DFT results

According to ωB97M-V/C-PCM//B3LYP-D4, the aqueous cleavage of the Si-Ge bond of Si(OH)-Ge at a corner of a ten-atom cage cut from silicon and capped with H, as on a (111) face, with Si elsewhere (a cluster model of SiGe) by F⁻ (3 additional explicit water molecules, 1 M etchant, associative mechanism) (remark: this method missed its lab check; the change with temperature is unreliable; ωB97M-V's barriers for Ge and SiGe are far above those from measured etch rates) has a lg(k/s⁻¹) per bond from Eyring theory at 80 °C and c(etchant) = 1 mol/L of 4.4. At the optB88-vdW//rev-vdW-DF2 level, Si3H8 adsorbed on Si-terminated IrSi(011) (axes b < a < c) precovered with 7.6 Si per nm² (1.57 nm² cell) (remark: the same calculation in rev-vdW-DF2 missed its lab check on clean surfaces; an adsorbed state may be short-lived; it may split as it lands; it binds differently on the clean surface) shows an adsorption energy relative to that on the clean surface (positive = destabilized) of -0.05 eV. At the HSE06 on r²SCAN geometries level, an O atom (bonded to 3 In and 1 Zn at 2.09 to 2.48 Å) in amorphous oxide with a metal composition of In:Ga:Zn = 4:1:1 (quenched structure 5, no defects) (remark: such values missed their lab check; a learned potential made the glass) shows a ¹⁷O NMR quadrupolar coupling parameter C_Q of -3.29 MHz. According to r²SCAN+rVV10, F-adsorbed Cu(100) (θ = 11.8 F/nm², initially adsorbate-free surface) (in-plane supercell area: 1.01 nm2) (remark: a rebuilt layer, which a real surface needn't reach; from a provisional projection) has an initial mean ICOHP of intact Cu–Cu backbonds, surface Cu later bonded to 3 added F of -0.91 eV and a bond-averaged ICOHP for intact back bonds from surface Cu with 3 added F to neighboring Cu, after modification of -0.72 eV. At the RPBE//r²SCAN+rVV10 level, the reaction N2H4 → NHNH2* + H* (dissociative adsorption) on uncovered monoclinic WO3(001) (1.08 nm² simulation cell) (remark: r2SCAN+rVV10 missed its lab check on barriers; charge probably enters the slab's conduction band, so it's sensitive to the k-mesh and method) shows a forward reaction barrier from the adsorbed state of 1.03 eV, a ΔETS with reactants at infinite separation as reference of 0.44 eV, a reverse activation energy of -0.03 eV and an Ea,overall (largest energy increase from any state to a later one) of 1.07 eV. According to r2SCAN, an In atom (bonded to 6 O and 1 H; to 7 O without the defect; 2.29 Å from the defect) at an O vacancy holding two H (charge 0; as two H on metals; the missing O was bonded to 1 In and 2 Ga; nearest metals Ga at 2.0 Å, Ga at 2.1 Å, In at 2.4 Å, In at 2.9 Å and Ga at 3.6 Å) in a-In-Ga-O (cation ratio In:Ga = 2:1) (remark: such values missed their lab check, which had only other elements; a learned potential made the glass) has a nuclear quadrupole interaction constant C_Q(¹¹⁵In) of -189 MHz and a ηQ of 0.58. At the r²SCAN ΔSCF on r²SCAN+rVV10 geometries level, an N atom (in C12H30N3Ti; bonded to 2 C and Ti; one of 3 alike) of the adsorbed product of the step O-H* + Ti(NEt2)4 → O-Ti(NEt2)3* + HNEt2 on TiO2(001) (anatase, hydroxylated, terminal OH at 4.7 nm⁻²) (adsorbed at an areal density of 0.78/nm²) (remark: not checked against measurements; the real surface's full reconstruction is left out; the product may have lower forms) shows a core-level N 1s binding-energy shift (relative to N bonded to 2 C and Ti in gaseous Ti(NEt2)4) of 0.20 eV, an initial-state part of the N 1s shift (relative to N bonded to 2 C and Ti in gaseous Ti(NEt2)4) of 1.04 eV and a final-state (screening) part of the N 1s shift (relative to N bonded to 2 C and Ti in gaseous Ti(NEt2)4) of -0.84 eV. According to PBEsol on r²SCAN geometries, dissolved Fe in intermetallic PtAl2 (No. 225) (chemical-potential range limited by precipitation of the pure elements or by vacancies forming spontaneously, without other compounds as competing phases) (remark: the same calculation in r2SCAN missed its lab check) has an equilibrium activation energy for diffusion by the Al vacancy mechanism, relative to its most stable site (Pt-rich limit) of 2.15 eV and an equilibrium activation energy for diffusion by the Al vacancy mechanism, relative to its most stable site (Al-rich limit) of 5.34 eV. According to rev-vdW-DF2, an ordered monolayer of the carboxylic acid C13H26O2 (R-COOH → RCOO* + ½ H2, R = dodecyl) on pristine (111) facet of Al (remark: not checked against measurements; a thicker slab binds a little more weakly; a small difference, which magnifies errors) has a reaction energy per additional molecule as coverage goes from 3.63 to 4.15 nm⁻² (negative if favourable) of -2.7 eV and a reaction energy per additional molecule as coverage goes from 4.15 to 4.84 nm⁻² (negative if favourable) of -2.5 eV. According to r²SCAN+rVV10, polar orthorhombic (Pca21) ZrO2 with Lu on 6.25% of the cation sites and compensating vacancies on 1.56% of the O sites (in-plane lattice fixed to the polar phase's (111) plane at -2% biaxial strain, most stable orientation of this phase, one Zr30Lu2O63 special quasirandom structure) has an effective coordination number of Lu of 6.4, a mean Lu bond length of 2.203 Å, an effective coordination number of Zr of 6.7, a mean Zr bond length of 2.131 Å, an effective coordination number of O of 3.4 and a mean O bond length of 2.133 Å. At the BEEF-vdW on rev-vdW-DF2 geometries level, an ordered monolayer of the phosphonic acid C6H6F9O3P (R-PO(OH)2 → RPO3H* + ½ H2, R = 1H,1H,2H,2H-perfluorohexyl) on pristine (111) facet of Rh (remark: this kind of calculation missed its lab check) shows a most stable coverage by energy per molecule (among 2.3, 2.68 and 3.22) of 2.68 molecules/nm². According to collision-limit rate theory on ωB97M-V//ωB97X-D3(BJ), the protonolysis reaction Ru(CH3O)F4(g) + CH3OH(g) → Ru(CH3O)2F3(g) + HF(g) (remark: this method missed its lab check on rates; no saddle was found, and the real rate may be far lower; a ground state's spin is unsure; needs a change of spin, so may be far slower) has a log10 of an upper bound on the reaction probability per collision (200 °C, quartet path, high-pressure limit) of -0.1, a log10 of an upper bound on the reaction probability per collision (300 °C, quartet path, high-pressure limit) of -0.1 and a log10 of an upper bound on the reaction probability per collision (400 °C, quartet path, high-pressure limit) of -0.2. At the r2SCAN level, an O atom (bonded to 2 In and 2 Ga at 1.92 to 2.48 Å) in a-In-Ga-O (cation ratio In:Ga = 1:1) (quenched structure 7, no defects) (remark: such values missed their lab check; a learned potential made the glass) shows a ¹⁷O NMR quadrupolar coupling parameter C_Q of 3.39 MHz and a ηQ of 0.59. According to HSE06 ΔSCF on r²SCAN+rVV10 geometries, a C atom (in CH3Ga; bonded to 3 H and Ga) of the adsorbed product of the step O-H* + O-GaMe2* → (O)2GaMe* + CH4 (earlier: GaMe3 binds at O-H and loses Me as CH4) on hydroxylated α-Al2O3(0001) (15.3 bridging OH/nm²) (adsorbed at an areal density of 0.73/nm²) (remark: its lab check passed, but had no case like this; the product may have lower forms) has a C 1s BE (vs. E_vac of the adsorbate-free surface, one-point calibration to experiment) of 288.51 eV. According to r²SCAN on r²SCAN+rVV10 geometries, a C atom (in CH2O2; bonded to H and 2 O, and to Si of the surface) of reacted HCOOH (inserted into a surface Si-Si bond) on Si(100)(2×1) with 0.5 ML NH2 and 0.5 ML H paired on each dimer, with NH2 confined to one side of the row (adsorbed at an areal density of 0.85/nm²) (remark: other products may be lower) has a ground-state partial charge on C from Bader analysis of 0.54 e, an atoms-in-molecules (AIM) charge on C with the core vacancy present and its charge counted of -0.24 e and a Bader electrons gained by the adsorbate upon core-hole creation (overestimates the charge transfer) of 0.39. According to r²SCAN+rVV10 on rescaled rev-vdW-DF2 geometries, Rh in place of one Pd atom 4.5 Å below the Pd(111) surface (remark: the same calculation in rev-vdW-DF2 missed its lab check on pure metals) has a substitution energy of Rh for Pd relative to bulk Rh and bulk Pd of 0.29 eV. At the r²SCAN with HSE06 band edges level, interstitial P in Zn4SeS3 (P-43m) (an ordered alloy, in the growth that favours it most, with chemical potentials relative to the elements of 0 eV for P) (remark: a lower state may be missing; an unsure finite-size correction; not checked against measurements) shows a formation energy E_f of the defect with charge +5 for a Fermi level at the top of the valence band of 2.15 eV and a formation energy E_f of the defect with charge +3 for a Fermi level at the top of the valence band of 1.46 eV. According to r²SCAN+rVV10//rev-vdW-DF2, the reaction MoH2Cp2* → MoH2(Cp)* + (Cp)* on Mo(111) (remark: this method puts whole depositions too far uphill; an adsorbate's ring lies on the surface, and has nearly left its metal) has a reaction energy relative to isolated adsorbed species, without coadsorbate interactions of -0.51 eV. According to r2SCAN, a (311)-oriented surface of cerium oxide (CeO2) (No. 225) (C1-type slab 16.4 Å thick relaxed in 1×1, split between atomic planes 0.82 Å apart, O-terminated on both faces, the O lying 2.44 Å below the topmost atom) (remark: the clean faces are a reconstruction, which may need heat to form) has an atomic displacement along the outward surface normal from the bulk-truncated position of -0.15 Å, an in-plane shift Δr∥ from the bulk lattice site of 0.10 Å, a QTAIM atomic charge of -1.16 e and a closest O-Ce contact of 2.213 Å. According to LDA on r²SCAN+rVV10 geometries, a shorted capacitor of polar (Pca21) Hf0.5Zr0.5O2 (001) between Ti-ended TiN(111) electrodes (8 cation planes thick, ordered alloy, rock-salt TiN strained to fit the film, abrupt single-domain model, polarization counted from cubic fluorite, polarized from bottom to top, with one added H atom between cation planes 6 and 7 from the bottom, one per 79 Å², neutral cell) (remark: not checked against measurements; the film became distorted at an interface) has a ΔEf(added H), H2 reference at 0 K, uncorrected of -0.28 eV. According to optB88-vdW//rev-vdW-DF2, the reaction Al(CH3CH(CH2)CH3)(Me-amd)* → Al(Me-amd)* + CH3CH(CH2)CH3* on Al-terminated Ni2Al3(10-11) (Me-amd: N,N'-dimethylacetamidinate) (remark: the same calculation in rev-vdW-DF2 missed its lab check) has a barrier height from the adsorbed reactant to the transition state of 1.73 eV. According to r²SCAN on r²SCAN+rVV10 geometries, a surface O atom (bonded to Si, and to Hf of the adsorbate; 3.2 Å below the adsorbate-free surface's top heavy atom) beside reacted Hf(OMe)4 (turned into C4H13HfO4 (with H from the slab, on O)) on a-SiO2 carrying 2.1 trimethylsilyloxy groups and 2.1 OH per square nanometre (adsorbed at an areal density of 0.69/nm²) (remark: one small patch, and a learned potential made the glass; the surface is metastable, as it has a lower form; other products may be lower) has a ground-state partial charge on O from Bader analysis of -1.52 e and an atoms-in-molecules (AIM) charge on O with the core vacancy present and its charge counted of -0.86 e. According to optB86b-vdW on r²SCAN geometries, Au incorporated on the C sublattice (Au_C) in molybdenum carbide (MoC) (No. 187) (remark: not checked against measurements) has a dissolution energy of Au with bulk Au and diamond as reference states of 8.40 eV. At the PBE0-D3(BJ)//ωB97X-D3(BJ) level, the protonolysis reaction SiBr4(g) + HN(CH3)2(g) → SiBr3N(CH3)2(g) + HBr(g) (remark: the same calculation in ωB97M-V missed its lab check on activation energies) shows an activation enthalpy ΔH‡ at 298 K for the singlet pathway from isolated reactants of 9.5 kJ/mol.